{"formula": "pristine (001) facet of m-HfO2", "case": "surface Hf atom (bonded to 6 O, and to Co of the adsorbate; 1.1 Å below the adsorbate-free surface's top heavy atom) beside intact adsorbed CoCp(CO)2, adsorbate coverage of 0.95 per nm²", "xc": "r2SCAN ΔSCF on r2SCAN+rVV10 geometries", "remark": "its lab check passed, but had no case like this; the surface is metastable, as it has a lower form; a bond of the surface opens; less sure for a transition metal in a compound", "initial-state Hf 4f7/2 chemical shift referenced to the substrate signal [eV]": -0.12}